Computed values

PET-OMAD-S (machine-learned potential) gives SrSn2Te3 (P-3m1) a heat of formation of -0.7 eV atom⁻¹.

CHGNet 0.3.0+D3(BJ) (machine-learned potential) predicts that In3Ga3Sb2P4 (Cm) ((001) biaxial strain, ε = +1.6%) has a lowest optical-branch frequency at the BZ center (negative for an imaginary mode) of 15.52 cm-1.

Stillinger-Weber (force field) gives ordered HgS0.75Te0.25 (P3m1) a mean atomic volume of 27 Å³/atom.

PET-OMat-S (machine-learned potential) gives Zn2TiSe2S2 (Fmm2) a lowest optical-branch frequency at the BZ center (negative for an imaginary mode) of 62.08 cm-1.

BEEF-vdW predicts that LuSc2S4 (C2/m) (remark: doubtful: it includes the strain energy of another functional's geometry) has a heat of formation of -2.0 eV atom⁻¹.

HSE06 gives TaAg (C2/m) a mean atomic volume of 17 Å³/atom.

r2SCAN gives Zn2Sn2S3Se (Cm) (remark: without LO-TO splitting) a highest-frequency Γ mode without LO–TO splitting of 339 cm-1.

EAM (force field) predicts that Ti4Fe (I4/m) (at a pressure of 12 GPa) (remark: without LO-TO splitting) has a highest-frequency Γ mode without LO–TO splitting of 355 cm-1.